Calculated properties

SevenNet-l3i5 (machine-learned potential) run on diiron silicide (Fe2Si) (P-3m1), -1.6% uniaxial strain along [0001] finished: energy relative to the unstrained cell = 2.875 meV/atom, uniaxial stress, positive in tension = -5.501 GPa